Task: estimate the HSE result for the Σ13 (320)[001] symmetric tilt grain boundary in diamond-cubic Ge (remark: from thin grains and few k-points, so it can be tenths of an eV off).
Answer: theoretical forbidden gap 0.46 eV, highest filled level measured from the bulk valence band maximum -0.01 eV and lowest empty level referenced to the bulk CBM -0.26 eV